DFT results

compound  symmetry  method  electron effective mass [electron masses]
LaLuO3  P63/mmc  DFT-PBEsol  0.43
Ca2HgO3  R-3m  mTASK  1.14
NaLaTe2  No. 166  r²SCAN+D4  0.51
CsRb4I4Cl  No. 71  DFT-PBEsol  0.34